First-principles data

formula & functional & conduction band offset (PtSSe relative to Mo$_{0.75}$W$_{0.25}$Te$_2$) [eV] \\
\hline
1L-PtSSe/1L-Mo$_x$W$_{1-x}$Te$_2$ (x = 0.75) & r²SCAN+rVV10 with HSE06 band edges & -0.203 \\